Simulation summary

crystal & symmetry & system & theory & result \\
\hline
GaAl$_3$N$_4$ & Pmn2$_1$, no. 31 & - & r2SCAN & band edge's slope at 300 K (valence edge at a fixed lattice) 0.17 meV/K; band edge's zero point shift (valence edge at a fixed lattice) 177 meV; band edge's shift at 300 K (valence edge at a fixed lattice) 203 meV \\
AgGeTaO5 & C2/c & - & r2SCAN & electronic permittivity 4.30; refractive index 2.07; birefringence 0.088; reflectance below the gap 0.122; electronic polarisability 13.1 Å³ per formula unit; highest polar longitudinal frequency 876 cm-1 \\
LaNi2Si & R-3m & - & r2SCAN & highest phonon frequency 382 cm-1; mean phonon frequency 182 cm-1; Debye temperature of the mean phonon frequency 350 K; widest phonon gap 105 cm-1; zero point energy 33.9 meV/atom; isochoric specific heat at 298 K 0.324 J/(g K) \\
RhSbTe & P2$_1$3, no. 198 & 300 K & r2SCAN & lattice thermal conductivity 16 W/(m K); isotopically pure lattice thermal conductivity 17 W/(m K); lattice thermal conductivity in 100 nm grains 8.9 W/(m K); lattice thermal diffusivity 9.3 mm²/s; isochoric heat capacity 1.76 MJ/(m³ K); heat capacity weighted anharmonic linewidth percent of frequency 0.24 \\